Simulation summary

At the PBEsol level, the band of the antisymmetric N-C stretch of CH3 bonded to N (mixed with the rock of CH3 bonded to N; the lower in wavenumber of 2 such; one mode per cell) at the reacting site after the step O-H* + SiMe2(NMe2)2 → O-SiMe(NMe2)2* + CH4 on α-cristobalite SiO2(101) with a single-silanol density of 4.9 nm⁻² (1.6 nm² cell) (remark: not checked against measurements; the product may have lower forms; rough, from few k-points) shows an infrared intensity (per cell, summed over both in-plane directions) of 38 km/mol.